| compound | case | theory | remark | segregation energy from a substitutional site in bulk Mo (negative if bound) [eV] |
|---|---|---|---|---|
| Rh at the Σ3 (111)[1-10] symmetric tilt grain boundary in bcc Mo | substituting for Mo 1.9 Å from the boundary plane, one solute atom per 0.69 nm² | r2SCAN | this method missed its lab check | -0.61 |